{"formula": "BaBi2Al2O7", "sg": "R32, rhombohedral", "xc": "HSE06", "calculated band gap [eV]": 4.56}
{"formula": "Na(NO3)2(O2)", "sg": "P-1", "xc": "HSE06", "calculated band gap [eV]": 0.77}
{"formula": "RbK2PaS4", "sg": "P2/m, monoclinic", "xc": "r2SCAN+rVV10", "calculated band gap [eV]": 1.75}
{"formula": "C22H14Br2F4N6O2Zn", "sg": "C2, monoclinic", "xc": "HSE06", "calculated band gap [eV]": 3.32}
{"formula": "LiTl2IrO6", "sg": "C2/m, monoclinic", "xc": "HSE06", "calculated band gap [eV]": 0.00}
{"formula": "PdPt2Zn", "sg": "P21/m", "xc": "r2SCAN", "calculated band gap [eV]": 0.00}
{"formula": "CoPa2MoO8", "sg": "I-4, tetragonal", "xc": "r2SCAN+U", "calculated band gap [eV]": 2.36}
{"formula": "RbVO(P2O7)", "sg": "P21/c", "xc": "r2SCAN", "calculated band gap [eV]": 2.20}
{"formula": "K2MnSe2", "sg": "Ibam", "xc": "HSE06", "calculated band gap [eV]": 3.27}
{"formula": "KNa4Br5", "sg": "C2/m", "xc": "r2SCAN+rVV10", "calculated band gap [eV]": 4.92}
{"formula": "CuFeCr4S8", "sg": "F-43m", "xc": "HSE06", "calculated band gap [eV]": 1.05}
{"formula": "Fr2NaGa3F12", "sg": "R-3m, rhombohedral", "xc": "HSE06", "calculated band gap [eV]": 7.89}